{"formula": "tetragonal Li2ZnSnS4", "sg": "I-4", "xc": "hybrid DFT (HSE06)", "theoretical E_g [eV]": 3.34, "observed": "Li2ZnSnS4 (phase not stated): band gap = 2.87 eV"}
{"formula": "SrAlSnN3", "sg": "Pmc21", "xc": "hybrid DFT (HSE06)", "theoretical E_g [eV]": 2.40}
{"formula": "tetragonal HoZnPO", "sg": "P4/nmm", "xc": "hybrid DFT (HSE06)", "remark": "4f levels left out", "theoretical E_g [eV]": 1.99}
{"formula": "SiB2O5", "sg": "P212121", "xc": "DFT (r2SCAN)", "theoretical E_g [eV]": 7.64}
{"formula": "Ag3VTe4", "sg": "P-43m", "xc": "hybrid DFT (HSE06)", "theoretical E_g [eV]": 1.19}
{"formula": "In7Re(BO3)8", "sg": "P-1", "xc": "hybrid DFT (HSE06)", "theoretical E_g [eV]": 1.08}
{"formula": "Sr2La2NiO7", "sg": "C2", "xc": "HSEsol", "theoretical E_g [eV]": 3.38}
{"formula": "Ba3H2Si2O6", "sg": "P3", "xc": "r²SCAN+rVV10", "theoretical E_g [eV]": 3.87}
{"formula": "monoclinic CuSc5Hf2Ta8O32", "sg": "P2", "xc": "hybrid DFT (HSE06)", "theoretical E_g [eV]": 2.80}
{"formula": "tetragonal Zn4PS2I", "sg": "I-4", "xc": "hybrid DFT (HSE06)", "theoretical E_g [eV]": 2.70}
{"formula": "tetragonal Li2CdGeO4", "sg": "I-42m", "xc": "QSGW", "theoretical E_g [eV]": 6.26}
{"formula": "Ga3Te2S", "sg": "Cmcm", "xc": "hybrid DFT (HSE06)", "theoretical E_g [eV]": 1.38}
{"formula": "monoclinic La2Si2O7", "sg": "C2/m", "xc": "hybrid DFT (HSE06)", "theoretical E_g [eV]": 6.23}
{"formula": "LiCu2MgAlTe4", "sg": "Pnma", "xc": "DFT (r2SCAN)", "theoretical E_g [eV]": 1.46}
{"formula": "monoclinic BaPbS2", "sg": "P2_1/c", "xc": "hybrid DFT (HSE06)", "theoretical E_g [eV]": 2.16}
{"formula": "Zr3GaC2Bi", "sg": "P3m1", "xc": "DFT (r2SCAN)", "theoretical E_g [eV]": 0.00}
{"formula": "orthorhombic KMo2O4F5", "sg": "Pmn2_1", "xc": "DD-r²SCANH with spin-orbit coupling", "theoretical E_g [eV]": 6.48}
{"formula": "YPaO4", "sg": "R-3m", "xc": "hybrid DFT (HSE06)", "theoretical E_g [eV]": 4.95}
{"formula": "orthorhombic CsTiTaO5", "sg": "Pnma", "xc": "hybrid DFT (HSE06)", "theoretical E_g [eV]": 4.76}
{"formula": "tetragonal NdAlO3", "sg": "I4/mcm", "xc": "hybrid DFT (HSE06)", "remark": "4f levels left out", "theoretical E_g [eV]": 4.72}
{"formula": "Li2MgMo6Se8", "sg": "P1", "xc": "DFT (r2SCAN)", "theoretical E_g [eV]": 1.47}
{"formula": "alpha-Zn2V2O7", "xc": "GW (G0W0@r²SCAN)", "theoretical E_g [eV]": 4.56}
{"formula": "rhombohedral Ca6Mg2Sb2Te5", "sg": "R-3m", "xc": "hybrid DFT (HSE06)", "theoretical E_g [eV]": 1.75}
{"formula": "triclinic W7S30", "sg": "P1", "xc": "DD-r²SCANH with spin-orbit coupling", "theoretical E_g [eV]": 2.47}